Simulation summary

## aluminum in Fm-3m, brittle cleavage along a (111) sheet of Mo solutes occupying Al lattice sites, Mo areal density 3.63 nm⁻², i.e. 1 per 4 in-plane primitive cells, uncharged cell, interlayer spacing 2.30 Å at the cut
PBEsol on rescaled r2SCAN geometries results
remark: not checked against measurements
relaxed W_sep (total for the two surfaces): 2.28 J m-2

## Pca2_1 ZrO2:(Al,Y) with 3.12% Al and 3.12% Y on the cation sublattice and 1.56% charge-compensating V_O on the O sublattice, zero external stress, single Zr30AlYO63 SQS cell, concerted ferroelectric switching via tetragonal geometry
PBEsol results
remark: the same calculation in r2SCAN+rVV10 missed its lab check; real films switch at far lower fields
E_c (intrinsic, max. path slope, forward): 7.7 MV/cm
intrinsic coercive field for backward switching, from the steepest slope of the energy path: 6.5 MV/cm

## bare Pt(111), one impact of a neutral 6.8 eV Xe atom, incident at 30° from the normal, on a line that passes 2.00 Å from Pt at the top and 1.15 Å from Pt at the top, slab at 0 K
r2SCAN molecular dynamics results
remark: one trajectory, not a mean
kinetic energy of the atoms remaining in or on the target in the last MD frame (383 fs): 1.99 eV
final ΔE_pot (t = 383 fs): 1.14 eV
heat carried away to the surrounding material via damping during the entire 383 fs simulation: 0.79 eV

## amorphous 1:1:4 indium-gallium-zinc oxide, O atom (bonded to 1 In, 1 Ga and 1 Zn; 3.44 Å from the defect) at an O vacancy (charge 0; the missing O was bonded to 1 In and 3 Zn; nearest metals Zn at 1.5 Å, Zn at 1.7 Å, Zn at 1.8 Å, In at 2.3 Å and Zn at 3.3 Å)
r²SCAN results
remark: not checked against measurements; a learned potential made the glass; with the core hole its sign may differ
O 1s binding energy shift in the initial-state approximation, relative to the O mean in the pristine film: -0.05 eV
initial-state O 1s core-level binding energy shift relative to the same atom in the defect-free structure: -0.01 eV

## gas-phase silylation Mo((CH3)3CN)2(N(CH3)2)2 + SiH4 → Mo((CH3)3CN)2(N(CH3)2)(SiH3) + HN(CH3)2
ωB97X-D3(BJ) results
singlet TS entropy relative to isolated reactants (T = 298 K, p = 1 bar): -162.5 J/(mol K)
zero-point energy correction to the activation enthalpy from separated reactants (singlet pathway): 6.4 kJ mol⁻¹

## indium zinc oxide (amorphous, 1 In per 5 Zn), Zn atom (bonded to 5 O; 3.56 Å from the defect) at an O vacancy holding two H (charge 0; as two H on metals; the missing O was bonded to 1 In and 3 Zn; nearest metals Zn at 2.0 Å, Zn at 2.1 Å, In at 2.4 Å, Zn at 2.6 Å and Zn at 2.6 Å)
LAK on r2SCAN geometries results
remark: such values missed their lab check; a learned potential made the glass
zinc-67 quadrupolar coupling C_Q: 19.4 MHz

## gas-phase dissociative ionization e⁻ + TiF4(NMe3) → TiF4 + NMe3⁺ + 2 e⁻
PBE0-D3(BJ)//ωB97X-D3(BJ) results
remark: not checked against measurements
thermodynamic energy threshold E_thr at 0 K: 8.46 eV

## β-phase ZrF4(100), reaction Zr(CH3CN)* + 4 F* → Zr vacancy + ZrF4(CH3CN)(g) at a top Zr atom (originally bonded to 6 F), in-plane supercell area: 1.54 nm2
ωB97M-V//r2SCAN+rVV10 results
remark: not checked against measurements
etch product desorption energy: 4.27 eV